Calculated properties

The (001) surface of Y3Ru2Ga9 in Immm was studied in r²SCAN, where its work function equals 3.66 eV. Within r²SCAN, the (113) surface of PdCd6 in Cmcm is found to have a work function of 4.02 eV. Within r²SCAN+rVV10, the (311) surface of Fe5B2 in C2/c is found to have a work function of 4.57 eV. Within r²SCAN, the (221) surface of Nb3Pd in Pm-3n is found to have a work function of 3.90 eV. Within GGA-PBEsol, the (101) surface of Sc5Ge4 in Pnma is found to have a work function of 4.03 eV. The (0001) surface of Ba3Ga2Al3 in P63/mmc was studied in r²SCAN, where its work function equals 2.33 eV. The (21-31) surface of Zr2NiAl3 in R-3m was studied in r²SCAN, where its work function equals 3.85 eV. The (01-12) surface of Y2Ir3Si in R-3m was studied in r²SCAN, where its work function equals 3.57 eV. Within r²SCAN, the (100) surface of Cu8Ge in I4/mmm is found to have a work function of 4.70 eV. Within r²SCAN, the (110) surface of Ir3Cu in Pm-3m is found to have a work function of 5.02 eV. Within r²SCAN, the (103) surface of Ta4MoMn in P4/mmm (spin polarisation off) is found to have a work function of 4.74 eV. Within r²SCAN, the (010) surface of Ba2Al3Ge in Pmm2 is found to have a work function of 2.42 eV. The (010) surface of Au2GeO3 in Cmc21 was studied in r²SCAN, where its work function equals 6.14 eV. Within r²SCAN+rVV10, the (111) surface of Hg2In5Te2 in Cmce is found to have a work function of 4.06 eV. Within r²SCAN+rVV10, the (151) surface of Ca3Ni2Sn7 in Cmmm (no spin) is found to have a work function of 3.95 eV. The (010) surface of Ca2Ni3Si5 in Ibam (spin polarisation off) was studied in r²SCAN, where its work function equals 4.03 eV. The (110) surface of Zr3CdO in Pm-3m was studied in r²SCAN, where its work function equals 3.52 eV. Within r²SCAN, the (010) surface of Mg7Pd2Ga2 in C2/m is found to have a work function of 3.88 eV. The (10-17) surface of Sb4Te3 in R-3m was studied in r²SCAN+rVV10, where its work function equals 4.26 eV. The (111) surface of B2 ZrZn was studied in r²SCAN, where its work function equals 3.90 eV. Within r²SCAN, the (101) surface of Ta4GaSi in P4/mcc is found to have a work function of 3.99 eV. Within r²SCAN, the (211) surface of HoTl in Pm-3m is found to have a work function of 3.35 eV. The (111) surface of Nb3Mo in Fm-3m was studied in r²SCAN, where its work function equals 3.79 eV. Within r²SCAN, the (100) surface of gamma-Nb4N3 in I4/mmm is found to have a work function of 3.10 eV.